DFT results

[CAM-B3LYP] cinnabar (mercury(II) sulfide), point defect C_S, 1 in 12: calculated energy gap between occupied and unoccupied states = 4.107 eV
[HSE] zircon-type lutetium vanadate (I4₁/amd), (100)-oriented surface, 10.5 Å film: nearest-neighbor distance averaged over all atoms = 1.779 angstrom, slab thickness d between the centres of the outermost atoms = 9.522 angstrom, smallest interatomic separation = 1.642 angstrom
[HSE] YTlSeTe (P-6m2), neutral Se interstitial, 32-atom cell: calculated largest spacing between adjacent energy levels near the Fermi level = 1.403 eV, calculated energy gap between occupied and unoccupied states = 1.403 eV
[r²SCAN] AgAu₃Cu₂Sn₂ (Pm): near-Fermi-level density of states (DOS, window half-width ≈ 0.4 eV) = 0.308 states/eV per atom
[r²SCAN+rVV10] Mo₂Te₈TiW (P6̄m2), point defect V_W⁰, 48-atom cell: near-Fermi-level density of states (DOS, window half-width ≈ 0.4 eV) = 0.350 states/eV per atom
[r²SCAN] Rh₂Ta (Pnma), (001)-oriented surface, 16.5 Å film: calculated band gap E_g = 0.00 eV
[r²SCAN+rVV10] Co₆NiPd (P3m1), (112̄0)-oriented surface, 3.8 Å film (remark: doubtful: it includes the strain energy of another functional's geometry): surface formation energy = 2.59 J/m²
[r²SCAN] CsS₂Yb (R3̄m) (remark: doubtful: two programs disagree under PBEsol; 4f levels left out): calculated band gap E_g = 2.50 eV
[HISS] AgZnVO4 (I-4), (100) surface, 12.6 Å film: ionization energy = 8.56 eV
[HSE] Re₃S₄SnTe₄ (R3m), point defect As_S (next to 3 Re), 1 in 16: near-Fermi-level density of states (DOS, window half-width ≈ 0.4 eV) = 0.317 states/eV per atom
[r²SCAN+D3(BJ)-ATM+SOC] GaMgN₃Sn (Cc), point defect V_N⁰ (next to 2 Ga, 1 Mg and 1 Sn), 36-atom cell: calculated largest spacing between adjacent energy levels near the Fermi level = 2.216 eV, calculated energy gap between occupied and unoccupied states = 0.000 eV
[HSE] Cd2HgAsI3 (Pm): calculated largest spacing between adjacent energy levels near the Fermi level = 1.576 eV, calculated energy gap between occupied and unoccupied states = 1.576 eV
[r²SCAN+D3(BJ)-ATM] Se₈SnTaZr₂ (Pm): volume per atom = 25.4 Å³ per atom
[r²SCAN] cubic boron monoarsenide (F4̄3m), point defect Cr_B, 1 in 27: total magnetization of the cell = 3 μ_B, largest on-site spin moment = 2.821 μ_B
[GGA-PBEsol] BaBi₄Mg₂Sr (I4mm), (100)-oriented surface, 4.6 Å film: nearest-neighbor distance averaged over all atoms = 3.038 angstrom, slab thickness d between the centres of the outermost atoms = 7.373 angstrom, smallest interatomic separation = 2.822 angstrom
[HSE] AlGa₃Zr₃, (100) slab, about 10 Å thick (on the ordered crystal's own axes), with Ge for the outermost Al: WF = 3.63 eV
[HSE] W2RuNi (I4/mmm), (100) surface, 5.7 Å film: near-Fermi-level density of states (DOS, window half-width ≈ 0.2 eV) = 0.592 states/eV per atom
[HSE] CaCuGaLa (F4̄3m), (110)-oriented surface, 12.8 Å film: near-Fermi-level density of states (DOS, window half-width ≈ 0.2 eV) = 0.571 states/eV per atom
[r²SCAN+SOC] BaInP (P4/nmm), (100)-oriented surface, 11.3 Å film: WF = 3.27 eV
[GGA-PBEsol] Sc6ZrS8 (Fm-3m), neutral S interstitial, 30-atom cell: near-Fermi-level density of states (DOS, window half-width ≈ 0.4 eV) = 0.432 states/eV per atom
[GGA-PBEsol] As₄CdGeIn₂ (I4̄2m), (100)-oriented surface, 9.0 Å film: E_vac − E_CBM = 4.48 eV
[r²SCAN+SOC] InN₃Sc₄ (P6₃/mmc), point defect Scᵢ⁰, 48-atom cell, from the pure elements (remark: doubtful: it includes the strain energy of another functional's geometry): formation energy = 2.89 eV
[MACE-MPA-0 (machine-learned potential)] CaIr₂O₆ (P3̄1m): C44 = 27.21 GPa, ν (Hill average) = 0.344, speed of sound (longitudinal, polycrystalline) = 4.306 km s⁻¹, v_t (polycrystal) = 2.101 km s⁻¹, Debye temperature Θ_D from the average sound velocity = 294.5 K
[HSE] silver monochloride (AgCl) (R3m), (112̄0)-oriented surface, 6.3 Å film: calculated band gap E_g = 3.19 eV [measured: bulk AgCl (phase not stated): band gap = 3.2 eV (50 K)]
[HSE] BaIn₂Y (P4/mmm), point defect Ca_Ba, 1 in 8: ΔE_sub = 0.30 eV
[r²SCAN] Hf₂NiZr (P4/mmm), (110)-oriented surface, 11.2 Å film: near-Fermi-level density of states (DOS, window half-width ≈ 0.2 eV) = 0.897 states/eV per atom
[GGA-PBEsol] Ga₂Rh₂Sr (Cmme), point defect Si_Ga (4-fold site), 1 in 12: near-Fermi-level density of states (DOS, window half-width ≈ 0.4 eV) = 0.418 states/eV per atom
[r²SCAN] Co₃Pt₂Rh (P3̄m1), (101̄0)-oriented surface, 9.2 Å film: nearest-neighbor distance averaged over all atoms = 2.517 angstrom, slab thickness d between the centres of the outermost atoms = 8.400 angstrom, smallest interatomic separation = 2.394 angstrom
[r²SCAN] BeCs₄P₂ (R3̄m): cell parameter a = 6.108 angstrom, lattice parameter c = 26.56 angstrom
[GGA-PBEsol] rhombohedral lanthanum orthochromite (remark: not the ground state): total magnetic moment per atom = 0.60 Bohr magnetons per atom
[HSE] Pt₅Ta (C2/m), (010)-oriented surface, 7.8 Å film (remark: doubtful: it includes the strain energy of another functional's geometry): surface formation energy = 2.43 J/m²
[DFT-LDA] PdPtSn (P6̄2m), point defect Bi_Sn (next to 6 Pd and 3 Pt), 1 in 9 (remark: doubtful: it includes the strain energy of another functional's geometry): ΔE_sub = 1.17 eV